DFT results

Within PET-MAD-S 1.6+D3(BJ) (machine-learned potential), a neutral Sb antisite on the Bi site (next to 3 Se and 3 Te) in ordered BiSbSe₁.₅Te₁.₅ in Cm (supercell size: 30 atoms, reference: pure elements) is found to have a ΔEf of 0.33 eV.
VTiTaC₃ in I4mm was studied in PET-OMAD-S (machine-learned potential), where its formation energy equals -0.73 eV/atom.